We ran PET-MAD-S 1.6+D3(BJ) (machine-learned potential) on the (110) surface of chalcopyrite CuGaSe2 (space group I-42d) (4.0 Å film) and found that its surface energy is 0.51 J/m².

We ran PET-OMat-S (machine-learned potential) on the MnO4V (100) surface (space group Cmmm, No. 65) (film thickness 9.4 Å) and found that its surface energy is 0.78 J/m².

We ran WC on the (110) surface of tantalum metal (Ta) (space group Im-3m, No. 229) (film thickness 9.3 Å) (remark: doubtful: it includes the strain energy of another functional's geometry) and found that its surface energy is 2.54 J/m². As measured, Ta (Im-3m) has a mean surface energy of 2.5 J/m² (at the melting point).

We ran PET-OMAD-S (machine-learned potential) on the Pb3SeTe2 (001) surface (space group Immm, No. 71) (film thickness 20.1 Å) and found that its surface energy is 0.36 J/m².

We ran GGA-PBE on the NiPtSn2Zr2 (11-20) surface (space group R3m, No. 160) (film thickness 4.4 Å) and found that its surface energy is 1.57 J/m².

We ran r²SCAN on the ordered InP0.5As0.5 (11-20) surface (space group R3m, No. 160) (film thickness 4.3 Å) (remark: doubtful: it includes the strain energy of another functional's geometry) and found that its surface energy is 0.51 J/m².

We ran revTPSS on the Ge2O6Ti (001) surface (space group C2, No. 5) (film thickness 11.7 Å) (remark: doubtful: it includes the strain energy of another functional's geometry) and found that its surface energy is 0.36 J/m².

When the scheelite-type barium tungstate (001) surface (space group I4_1/a, No. 88) (film thickness 9.7 Å) is calculated with GGA-PBE, the surface energy is 0.34 J/m².

When the (110) surface of boron nitride (BN) (space group F-43m, No. 216) (film thickness 7.6 Å) is calculated with LAK (remark: doubtful: it includes the strain energy of another functional's geometry), the surface energy is 2.84 J/m².

We ran PBE+D3(BJ) on the ordered Cd0.5Hg0.5BeS2 (11-20) surface (space group P3m1, No. 156) (film thickness 7.5 Å) (remark: doubtful: it includes the strain energy of another functional's geometry) and found that its surface energy is 0.39 J/m².

We ran GGA-PBE on the CGeSi2 (110) surface (space group Pmc2_1, No. 26) (film thickness 12.0 Å) and found that its surface energy is 0.56 J/m².

We ran MACE-MPA-0 (machine-learned potential) on the (001) surface of lithium aluminum oxide (LiAlO2) (space group P4_12_12, No. 92) (film thickness 14.1 Å) and found that its surface energy is 1.54 J/m².

We ran r²SCAN on the CoSiV (010) surface (space group Pnma, No. 62) (film thickness 8.8 Å) and found that its surface energy is 3.24 J/m².

When the NbS4V (010) surface (space group Cmmm, No. 65) (film thickness 16.6 Å) is calculated with LDA (remark: doubtful: it includes the strain energy of another functional's geometry), the surface energy is 0.50 J/m².

We ran rigid-ion Morse (force field) on the body-centered tetragonal zinc(II) oxide (100) surface (film thickness 8.3 Å) and found that its surface energy is 0.95 J/m².

When the (11-20) surface of BeTiB (space group P-6m2) (6.6 Å film) is calculated with PET-OMAD-S (machine-learned potential), the surface energy is 3.41 J/m².

When the AuSbTe2 (11-20) surface (space group R3m, No. 160) (film thickness 4.1 Å) is calculated with RPBE (remark: doubtful: it includes the strain energy of another functional's geometry), the surface energy is 0.10 J/m².

When the wurtzite gallium(III) arsenide (10-10) surface (film thickness 10.3 Å) is calculated with LDA, the surface energy is 0.68 J/m². When GaAs (zinc-blende, F-43m) is measured, the surface energy is 0.86 J/m² ((110) face).

When the B4Fe2Mo (001) surface (space group Immm, No. 71) (film thickness 18.8 Å) is calculated with GGA-PBEsol, the surface energy is 2.74 J/m².

When the delafossite copper indium oxide (10-10) surface (space group R-3m, No. 166) (film thickness 5.7 Å) is calculated with GGA-PBEsol, the surface energy is 1.33 J/m².

When the GeO4Ti (010) surface (space group Cmmm, No. 65) (film thickness 12.9 Å) is calculated with PBE+U (remark: doubtful: it includes the strain energy of another functional's geometry), the surface energy is 0.87 J/m².

We ran GGA-PBE on the (11-20) surface of SrAu2 (space group P6/mmm) (9.6 Å film) and found that its surface energy is 0.70 J/m².

We ran MACE-MPA-0+D3(BJ) (machine-learned potential) on the β-silicon nitride (0001) surface (film thickness 7.3 Å) and found that its surface energy is 3.14 J/m². Measurements on Si3N4 (phase not stated) find a mean surface energy of 1.8 J/m² (clean powder).

When the FeSbV (110) surface (space group F-43m, No. 216) (film thickness 4.0 Å) is calculated with GGA-PBE (remark: doubtful: it includes the strain energy of another functional's geometry), the surface energy is 1.62 J/m².